formula; symmetry; system; theory; remark; magnetic moment per atom [μB per atom]
Mn3Co; P4/mmm, no. 123; +2% biaxial strain in the (001) plane; DFT-PBE; doubtful; 1.46
Fe3GaB; Pm-3m, no. 221; spins alternating (111) planes; DFT-PBEsol; -; 0.00
rhodochrosite (manganese carbonate); R-3c, no. 167; spins alternating (0001) planes; PBE+U; -; 0.00
TiBiFe2O6; R3, no. 146; -; DFT-PBE; -; 0.01
CuCoNbO4; P4_122, no. 91; -; DFT-r2SCAN; -; 0.21
cesium chromium trichloride; P6_3/mmc, no. 194; on the lattice of CsCuCl3; DFT-PBEsol; -; 0.80
RbCuAlN2; P-4m2; -; DFT (LDA); -; 0.16
CdNi3O4; Pm-3m, no. 221; -; PW91; -; 0.72